Simulation summary

PET-MAD-S 1.6 (machine-learned potential) gives a sheet of carbon (uniaxially strained by +3% along a shortest lattice vector, transverse dimensions unchanged) a lowest Γ-point phonon frequency excluding acoustic modes (imaginary reported as negative) of 816.9 1/cm.
PET-OMat-S (machine-learned potential) predicts that GaVGe₂ (P3m1) has a lowest Γ-point phonon frequency excluding acoustic modes (imaginary reported as negative) of 37.63 1/cm.
PET-OMat-S (machine-learned potential) predicts that Ti₄NiP (P4/mcc) has a lowest Γ-point phonon frequency excluding acoustic modes (imaginary reported as negative) of 137.6 1/cm.
PBEsol predicts that ilmenite lithium niobate (-1.2% (0001) biaxial strain) has a lowest Γ-point phonon frequency excluding acoustic modes (imaginary reported as negative) of 169.7 1/cm.
SevenNet-0 (machine-learned potential) predicts that NbRuCoAl (P4mm) (-1.6% (001) biaxial strain) (remark: doubtful: it relaxed to a cell whose proportions differ from the given one's by over 8%) has a lowest Γ-point phonon frequency excluding acoustic modes (imaginary reported as negative) of 94.73 1/cm.
rigid-ion Morse (force field) gives BaFe₂SnO₆ (P4/mmm) a lowest Γ-point phonon frequency excluding acoustic modes (imaginary reported as negative) of -163.3 1/cm.
PET-OMAD-S (machine-learned potential) gives β-tridymite silica (P6₃/mmc) (-0.8% [0001] uniaxial strain) a lowest Γ-point phonon frequency excluding acoustic modes (imaginary reported as negative) of -95.15 1/cm.
PBEsol predicts that rutile titanium dioxide (P4₂/mnm) (biaxially strained by -3% in the (001) plane, cell otherwise fixed) has a lowest Γ-point phonon frequency excluding acoustic modes (imaginary reported as negative) of 58.21 1/cm, an average high-frequency dielectric constant of 7.955 and a long-wavelength index of refraction (isotropic average) of 2.821. Experimentally, unstrained TiO2 (rutile, P42/mnm) has an electronic permittivity of 7.37 (weighted mean over directions) and a refractive index of 2.7 (visible).
PBEsol gives YB6 (Pm-3m) a lowest Γ-point phonon frequency excluding acoustic modes (imaginary reported as negative) of 106.7 1/cm.
PBEsol gives PbZnSe₂ (R3̄m) a lowest Γ-point phonon frequency excluding acoustic modes (imaginary reported as negative) of 27.44 1/cm.
SevenNet-l3i5 (machine-learned potential) predicts that L12 Co₃Pt (pressure: 15 GPa) has a lowest Γ-point phonon frequency excluding acoustic modes (imaginary reported as negative) of 36.58 1/cm.
Stillinger-Weber (force field) predicts that Hg3SSeTe (P3m1) has a lowest Γ-point phonon frequency excluding acoustic modes (imaginary reported as negative) of 35.44 1/cm.